Computed values

Compound & Space group & System & experimental value & Theory & Remark & Result \\
\hline
LaCuRhGe2 & I-4m2 & (100) surface, 4.2 Å film & - & HSE03 & - & DOS within ~0.2 eV of EF 0.327 states/eV per atom \\
molybdite (molybdenum trioxide) & - & Pd_Mo center, 12.5% Pd & - & PBEsol+DMFT & - & maximum long-time d-shell magnetic moment in the paramagnetic phase 0.033 μ_B; largest instantaneous d-shell magnetic moment 1.187 μ_B \\
Fe3Pt2Ni & C2/m & (1 0 0) surface plane, 6.4 Å film & - & GAM & doubtful: it includes the strain energy of another functional's geometry & surface energy per unit area 1.34 J m-2 \\
vanadium(III) oxyfluoride & Pnma & (1 0 0) surface plane, 10.5 Å film & - & MS1 & - & net magnetization 0.67 Bohr magnetons per atom \\
Ta4Nb5 & P-3m1 & (10-10) surface, 4.0 Å film & - & DFT-PBEsol & - & surface energy per unit area 2.76 J m-2 \\
ordered LaP0.2Sb0.8 & I4/mmm & - & - & PET-MAD-S 1.6 (machine-learned potential) & - & stiffness matrix element C44 24.33 GPa; Voigt-Reuss-Hill Poisson ratio ν_VRH 0.220; longitudinal wave speed cL in a polycrystal 3.961 km/s; transverse wave speed cT in a polycrystalline solid 2.374 km/s; Debye temperature from elastic wave velocities 242.3 K \\
tin monosulfide & Cmc21 & two-dimensional (2D) nanosheet, 5 layers & SnS (Pnma): ionisation energy = 4.71 eV (single crystal, 300 K, XPS) & DFT (LDA) & - & ionization potential (IP) 4.81 eV \\
Sr2ScSbO6 & C2/m & Bi_Sb center, 1 in 4 & - & WC & - & computed maximum gap around the Fermi energy 2.279 eV; computed HOMO-LUMO energy gap ΔEHL 2.279 eV \\
YPd4Zn8 & C2/m & Cd_Zn center (12-fold site), 1 in 16 & - & DFT-PBEsol & - & energy of substitution 0.44 eV \\
Sr2BiF2 & I4/mmm & (101) surface, 7.8 Å film & - & SOGGA & - & computed band-gap energy 0.00 eV \\
Co3Ni & Pmmn & (0 0 1) surface plane, 12.8 Å film & - & optB88-vdW & doubtful: it includes the strain energy of another functional's geometry & surface energy per unit area 2.74 J m-2 \\
ZrPdSb & Pnma & (001) surface, 15.8 Å film & - & DFT-HSE06 & - & computed band-gap energy 0.00 eV \\